aqueous cleavage of the Si-N bond of Si(OSi(OH)3)(OH)2-NHSiH3 (a cluster model of nitride with silica on it) by F⁻ with NH4⁺, microsolvated by 3 additional H2O, c(preassociated etchant) = 1 mol/L, associative path / PBE0-D3(BJ)/SMD//B3LYP-D4 (remark: this method missed its lab check; in ωB97M-V/SMD it lies below a neighboring minimum, so is no barrier from that side) / TS3 free energy referenced to the free reactants (H transfer, 25 °C): 18.1 kJ/mol / G(TS4) − G(separated reactants) for Si-N cleavage at 25 °C: 25.3 kJ/mol
glassy Ga2O3, O atom (bonded to 3 Ga at 1.81 to 2.25 Å), quenched structure 8, no defects / LAK on r²SCAN geometries (remark: such values missed their lab check; a learned potential made the glass) / ¹⁷O C_Q: 5.24 MHz
Ti2AlC (P6_3/mmc), Zn diffusing by the vacancy mechanism, substitutional on the Al site, paired with V_Al / PBEsol on r²SCAN geometries (remark: the same calculation in r2SCAN missed its lab check) / activation energy for diffusion with a frozen-in vacancy concentration: 0.80 eV
Ni(Me-amd)2 adsorbed on Al-terminated Ni2Al3(10-11), Me-amd: N,N'-dimethylacetamidinate / rev-vdW-DF2 (remark: some starts fell apart, so it may be short-lived) / change in zero-point energy upon adsorption: 0.05 eV / adsorbate net charge from Bader charge analysis: -3.00 e / Δφ on adsorption at 1.93 nm² per adsorbate: -1.07 eV / top harmonic vibrational frequency of the adsorbed species: 3056 cm^-1
Cu-for-Ni substitution at the coincidence-type interphase boundary between (110)-oriented NiAl and (0001)-oriented Ru, 0.93 nm² of interface per solute atom, supercell with 8:15 surface cells, rotation angle 30°, in-plane strains in Ru of -0.2% and -2.2% / r²SCAN (remark: not checked against measurements; an idealized interface, with no sites tried inside the Ru; the conductor would break within itself first) / free-surface segregation energy from a substitutional site in bulk NiAl (negative if bound), solute on the NiAl fracture surface: -0.38 eV
amorphous multicomponent oxide with In, Ga and Zn cations in a mole ratio of 1:3:6, O atom (bonded to 2 Ga and 1 Zn at 1.85 to 2.10 Å), quenched structure 8, no defects / LAK on r²SCAN geometries (remark: such values missed their lab check; a learned potential made the glass; the sign means little, as η is near 1) / ¹⁷O C_Q: 5.29 MHz
cobalt disilicide (Fm-3m), Pd interstitial (Pd(i)) / optB86b-vdW on r²SCAN geometries (remark: not checked against measurements; it pushes an atom of Co off its site) / dissolution energy of Pd, referenced to bulk Pd: 0.05 eV
third transition state in the aqueous cleavage of the Si-N bond of Si(OSiH3)3-NHSiH3 (a cluster model of silicon oxynitride) by water (helped by NH3), 3 further explicit waters, etchant at 1 mol/L, associative path; at this point: H transfer / ωB97M-V/SMD//B3LYP-D4 / Wiberg bond index of the Si–N bond to the leaving group: 0.57 / IAO atomic charge at the Si centre: 1.83 e / leaving-nitrogen IAO charge: -1.02 e
the reaction H2* → 2 H* on Si-terminated MnP-type RhSi(011) (axes b < a < c) precovered with 15.2 H per nm², 1.58 nm² cell / harmonic transition-state theory on rev-vdW-DF2 (remark: this method missed its lab check on clean surfaces' barriers; any barrier to entering the layer is left out) / decadic logarithm of the reactive sticking coefficient at 300 °C in the absence of blocking by the layer: -4.0
a 4-layer stack of WS2 in AbA CaC AcA CbC stacking, sites lettered from the bottom, anions in capitals / rev-vdW-DF2 (remark: not checked against measurements; this method probably binds layers somewhat too strongly) / interlayer binding energy Eb per interface: 22.61 meV/Å^2
ScAl (Pm-3m), Sn diffusing by the vacancy mechanism, substitutional on the Al site, paired with V_Al / r²SCAN (remark: not checked against measurements) / solute–vacancy binding enthalpy at 0 K (positive when the pair is bound): 0.22 eV
Ge-doped BAs (F-43m, 5.7×10²⁰ cm⁻³, 1.56% of B sites substituted), periodic neutral impurities, r2SCAN lattice of the undoped host, spin-orbit coupling neglected / HSE06 on r²SCAN geometries (remark: this method missed its lab check) / calculated change in Eg with doping (host-like valence edge to host-like conduction edge): -0.063 eV
amorphous ternary oxide containing indium and gallium in a mole ratio of 1 to 5, Ga atom (bonded to 4 O; 3.89 Å from the defect) at interstitial H (charge +1; as a hydroxyl; nearest metals Ga at 2.3 Å, Ga at 2.6 Å, Ga at 2.8 Å, Ga at 2.8 Å and Ga at 2.8 Å) / HSE06 on r²SCAN geometries (remark: such values missed their lab check; a learned potential made the glass) / ⁷¹Ga NMR quadrupolar coupling parameter C_Q: 18.1 MHz
amorphous ternary oxide containing indium and gallium in a mole ratio of 2 to 1, O atom (neighbours Ga at 1.84 Å (which has 4 O), In at 2.08 Å (5 O), In at 2.19 Å (5 O); 2.13 Å from the defect) at an O vacancy (charge +2; the missing O was bonded to 2 In and 1 Ga; nearest metals Ga at 2.0 Å, In at 2.3 Å, In at 2.6 Å, Ga at 2.9 Å and Ga at 3.7 Å) / LAK on r²SCAN geometries (remark: such values missed their lab check; a learned potential made the glass) / ¹⁷O C_Q: 5.75 MHz / asymmetry parameter η of the electric field gradient tensor: 0.07
one Ag atom on free-standing monolayer 1H-WSe2 with one W vacancy, at its deepest site / r²SCAN+rVV10 / Δz from the sheet mid-plane (positive upward): 0.00 angstrom / net atomic charge of Ag from Bader analysis: 0.35 e / Hirshfeld atomic spin moment, Ag: 0.25 Bohr magnetons / spin moment of the whole cell (N↑ − N↓): 3 Bohr magnetons / d_min(Ag–Se): 2.58 angstrom / d_min(Ag–W): 3.06 angstrom
HfO2/SiO2 on Si0.75Ge0.25(001) strained to Si, Si atom (bonded to 1 H at 1.47 Å, 2 Si at 2.34 to 2.35 Å and 1 Ge at 2.39 Å; bonded to the added H; 4.6 Å into the Si0.75Ge0.25 from the Si0.75Ge0.25/SiO2 interface at the channel's upper face) at a Si vacancy with added 3 H (charge -1; 3.2 Å into the Si0.75Ge0.25 from the Si0.75Ge0.25/SiO2 interface at the channel's upper face) in a stack / PBEsol ΔSCF on HSE06 geometries (remark: atoms' shifts narrowly missed their lab check; one small model of the interface; the alloy is an ordered stand-in; the frozen core made Si's shifts 12% too large in test molecules) / Si 2p binding energy shift referenced to the average in the interior of defect-free Si0.75Ge0.25: -0.29 eV / Si 2p core-level shift in the initial-state approximation, relative to the average for atoms inside the Si0.75Ge0.25 in the absence of the defect: -0.46 eV / contribution of final-state effects to the silicon 2p XPS peak shift from the mean position inside the Si0.75Ge0.25 without the defect: 0.17 eV
an O vacancy with added Cl near the interface of Al2O3 on cation-terminated In0.5Ga0.5As(001), 0.1 Å into the In0.5Ga0.5As from interface 1, the upper cation-terminated (001) face of In0.5Ga0.5As against Al2O3 / HSE06 (remark: one site in one model; one charge is only metastable; includes a wider rearrangement of the stack; its depth differs with its charge; this method missed its lab check) / +1/0 trap level above the In0.5Ga0.5As valence band edge: 1.20 eV / +1/-1 trap level above the In0.5Ga0.5As valence band edge: 0.65 eV
CH3CNH* on Pt(111) / RPBE//rev-vdW-DF2 (remark: the same calculation in rev-vdW-DF2 missed its lab check) / formation energy w.r.t. CH4(g) + NH3(g) + H2(g): 2.38 eV
alpha-alumina, Ca on the Al site complexed with Ge on the Al site (CaAl–GeAl), charge -1, spin 1/2, about C3 symmetry, nucleus: O with 4 Al at 1.82 to 2.00 Å, 4.23 Å from the atom with the most spin, mean of 3 alike / HSE06 (remark: this charge is never the stable one) / oxygen-17 hyperfine interaction tensor eigenvalue closest to zero: -5.18 MHz / ¹⁷O principal hyperfine coupling constant (middle by magnitude): -5.24 MHz / ¹⁷O HFC principal value Aii (greatest in magnitude): -7.53 MHz / core spin-polarisation contribution to A_iso(¹⁷O): 0.44 MHz
amorphous multicomponent oxide with In, Ga and Zn cations in a mole ratio of 3:2:1, Ga atom (bonded to 5 O; 3.79 Å from the defect) at an O vacancy (charge +2; the missing O was bonded to 2 In and 1 Ga; nearest metals Ga at 2.1 Å, In at 2.4 Å, In at 2.4 Å, In at 3.5 Å and Ga at 3.7 Å) / r²SCAN (remark: such values missed their lab check; a learned potential made the glass) / ⁷¹Ga NMR quadrupolar coupling parameter C_Q: 24.5 MHz / asymmetry parameter η of the electric field gradient tensor: 0.34
ZB GaN containing 25% zinc and 8.33% tungsten (cation basis), zero pressure, one Ga32Zn12W4N48 SQS / HSE06 on r²SCAN+rVV10 geometries (remark: not checked against measurements) / energy above the wurtzite phase: -36.9 meV per formula unit
splitting of surface-bound SiH3N(CH3)2 into adsorbed SiH2N(CH3)2 and one hydrogen adatom on the silicon-terminated (112) face of tetragonal MoSi2 precovered with 5.6 iodine atoms per square nanometer, 1.24 nm² of surface per periodic cell / optB88-vdW//rev-vdW-DF2 (remark: the same calculation in rev-vdW-DF2 missed its lab check on clean surfaces' barriers; the surface itself rearranges; the layer rearranges into a higher form than its reference, and a lower one may exist; the search may have missed a lower arrangement of the layer; any barrier to entering the layer is left out) / TS energy vs. gas-phase reactant: 0.17 eV
SiH3Cl adsorbed on Ru/Si-terminated CsCl-type RuSi(110) precovered with 2.1 tmm per nm², 0.97 nm² cell, tmm: trimethylenemethane / rev-vdW-DF2 (remark: it may split as it lands) / d_min(Si–Ru), adsorbate Si to surface Ru: 2.39 angstrom / shortest Si_ads–Si_surf distance: 2.84 angstrom / d_min(H–Ru), adsorbate H to surface Ru: 1.67 angstrom / maximum Si–H bond distance in the adsorbate: 1.88 angstrom / r(Si–Cl) within the adsorbate: 2.11 angstrom
zinc-blende gallium arsenide, S on the As site complexed with Si on the As site (SAs–SiAs), defect charge of 0 / r²SCAN (remark: such values missed their lab check, which had only other elements; one k-point can split like atoms by about 0.3 eV) / initial-state Ga 2p core-level shift ΔEB with respect to the perfect crystal for the atom at 1.4 Å from the defect centre: 0.02 eV / initial-state EB(defective) − EB(pristine) for Ga 2p, averaged over 2 atoms 3.1 Å from the defect center: -0.48 eV / initial-state EB(defective) − EB(pristine) for Ga 2p, averaged over 2 atoms 3.2 Å from the defect center: 0.51 eV / initial-state Ga 2p core-level shift ΔEB with respect to the perfect crystal for the atom at 4.2 Å from the defect centre: -0.46 eV / initial-state Ga 2p core-level shift ΔEB with respect to the perfect crystal for the atom at 4.3 Å from the defect centre: 0.52 eV